Task: estimate the HSE06 result for a (110)-oriented tetragonal Ru4Pt3 surface in I4/mmm, tetragonal (d_slab = 5.7 Å).
Answer: work function 5.09 eV

Q: What does r²SCAN+D4 give for a (11-20)-oriented rhombohedral Ca2AuO2Br surface in R-3m, rhombohedral (d_slab = 7.5 Å)?
A: The ionization energy is 4.37 eV.

Task: estimate the rVV10 result for a freestanding sheet of monoclinic HfSnPtSe6 in Cm, monoclinic (1 monolayer).
Answer: ionization energy 5.73 eV

Q: What does CAM-B3LYP give for Ni substituting for Si in tetragonal SiS2 in I-42d (1 in 8)?
A: The calculated gap between filled and empty levels is 3.659 eV, the net spin moment of the cell is 2 μB and the largest spin moment on one atom is 1.022 μB.

Task: estimate the r²SCAN+D3(BJ)-ATM result for hexagonal VMoN2 in P-6m2, hexagonal.
Answer: energy of formation -0.94 eV/atom

Task: estimate the PBEsol result for trigonal K2CuIrH6 in P-3m1, trigonal (remark: without LO-TO splitting).
Answer: top optical phonon 1955 cm-1

Task: estimate the PBEsol result for orthorhombic Cu2GeSe3 in Imm2.
Answer: energy of formation -0.23 eV/atom
In experiments on Cu2GeSe3 (Imm2), the formation enthalpy is -173.9 kJ/mol (298 K, EMF).

Task: estimate the GAM result for Na substituting for Al (site 1 of 2) in CaAl2O4 in P21/m (1 in 8).
Answer: net spin moment of the cell 2 μB and largest spin moment on one atom 0.454 μB

Task: estimate the sX-LDA result for a (100)-oriented orthorhombic MgCd2O3 surface in Cmc2_1, orthorhombic (d_slab = 15.8 Å).
Answer: calculated smallest direct gap 2.134 eV

Q: What does r2SCAN give for Hf at the Sc position in orthorhombic ScCuZrSe4 in Imma, orthorhombic (substituted fraction x = 1/4)?
A: The lattice constant a is 7.688 Å, the lattice constant b is 7.741 Å, the lattice constant c is 10.91 Å, the mean distance from the doped site to its 6 nearest neighbours is 2.677 Å and the change in volume per atom is -0.372 %.

Task: estimate the PBEsol+DMFT result for half-Heusler TiPtGe in F-43m.
Answer: largest lasting moment of a d shell in the paramagnet 0.000 μB and largest instantaneous moment of a d shell 1.557 μB

Q: What does SevenNet-l3i5 (machine-learned potential) give for a neutral vacant Si site in monoclinic CaNbSi2O7 in C2, monoclinic (33-atom cell, μ_i = μ_i(pure element))?
A: The defect formation energy is 4.41 eV.

Task: estimate the r2SCAN result for a neutral Ti vacancy (site 2 of 4) in Ti7CuAl6 in P2/m (28-atom cell).
Answer: density of states within about 0.4 eV of the Fermi level 0.855 states/eV per atom

Q: What does PBEsol give for K at the La position (next to 2 Ge and 1 In) in monoclinic La4InGe in P2_1/m, monoclinic (substituted fraction x = 1/16)?
A: The density of states within about 0.4 eV of the Fermi level is 1.096 states/eV per atom.

Task: estimate the r2SCAN result for a (001)-oriented orthorhombic BaAg2HfSe4 surface in I222, orthorhombic (d_slab = 4.2 Å).
Answer: ionization energy 5.83 eV

Task: estimate the HSE06 result for a neutral vacant Pd site in rhombohedral Sc4CoPd2Zn in R-3m, rhombohedral (32-atom cell, μ_i = μ_i(pure element)) (remark: doubtful: it includes the strain energy of another functional's geometry).
Answer: defect formation energy 2.39 eV